In4GeBi2S (I-42m, tetragonal) / r²SCAN+D3(BJ)-ATM / theoretical energy gap: 0.00 eV
VMo (Cmmm, orthorhombic) / WC / density of states N(E) averaged over approximately EF ± 0.2 eV: 0.851 states/eV per atom / average electron speed at the Fermi level: 5.303 10⁵ m/s
InPO4 (I4_1/amd, tetragonal) / r²SCAN+rVV10 / mh* (harmonic average over directions): 4.617 m₀
1T-SiTe2 (P-3m1, trigonal), +2.4% biaxial strain parallel to (0001), zero out-of-plane strain / MS-PBEl / density of states N(E) averaged over approximately EF ± 0.2 eV: 0.465 states/eV per atom / average electron speed at the Fermi level: 4.251 10⁵ m/s
Ga3Al2BAs6 (P3m1, trigonal), +1.6% biaxial strain parallel to (0001), zero out-of-plane strain / CAM-B3LYP / theoretical direct band gap: 3.166 eV / energy relative to the unstrained structure: 6.771 meV atom⁻¹ / average of the two in-plane principal stresses (tension taken as positive): 3.070 GPa
NaMgLaAg (F-43m, cubic), fixed CaMgLaAg cell / r2SCAN / ⟨dNN⟩: 3.335 Å / average nearest-neighbor distance at the 8-coordinate Na site: 3.335 Å
Mg5ZnO6 (P4/mmm, tetragonal), biaxial ε∥ = +3%, (001) plane / RS-DDH / theoretical direct band gap: 6.258 eV
Ba3S2Se (P-3m1, trigonal) / PBEsol / static εr: 14.5
HfMoNiSi2 (I-4m2, tetragonal), fixed HfCoNiSi2 cell / LDA (VWN) / density of states N(E) averaged over approximately EF ± 0.2 eV: 0.712 states/eV per atom
LiAu2Sn (Fm-3m) / r2SCAN (remark: doubtful) / average electron speed at the Fermi level: 10.89 10⁵ m/s
LaGaO2S (P4mm, tetragonal) / MGGAC / conduction-band effective mass: 0.27 m₀
vacancy-ordered double perovskite Cs2ZrI6 / HSE12 / theoretical direct band gap: 3.116 eV
LiIrIn2 (Fm-3m) / PET-OMAD-S (machine-learned potential) / longitudinal sound velocity vl (polycrystalline): 3.883 km s⁻¹ / polycrystalline shear wave velocity: 1.887 km s⁻¹ / Debye temperature from elastic constants: 246.8 K
CsSnAlF6 (P1, triclinic) / PET-MAD-S 1.6+D3(BJ) (machine-learned potential) / B0: 26 GPa
ZrMoSe3Te (P3m1), +4.5% shear strain between [1-100] and [0001] / r²SCAN+rVV10 / density of states N(E) averaged over approximately EF ± 0.2 eV: 0.332 states/eV per atom / energy relative to the unstrained structure: 1.387 meV atom⁻¹ / tangential stress: 0.406 GPa
B2AsSb (P-4m2, tetragonal), uniaxial strain ∥ [001]: -2.25% / r2SCAN / mean lateral strain ε_lat: 0.517 %